{"formula": "rhombohedral Bi2Te3", "sg": "No. 166", "case": "sheet, 1-layer-thick film", "xc": "rev-vdW-DF2", "valence band maximum below the vacuum level [eV]": 5.59, "measured": "Bi2Te3 (R-3m): ionisation energy = 5.3 eV (photoemission threshold)"}
{"formula": "rhombohedral GeSi3", "sg": "No. 160", "case": "neutral Ge monovacancy (V_Ge), biaxial ε∥ = +1.5% in (0001) ({111} in cubic indices), 28 atoms/cell", "xc": "DFT (PBE)", "average outward displacement of the defect's nearest neighbors [Å]": -0.198, "largest host-atom relaxation distance [Å]": 0.238}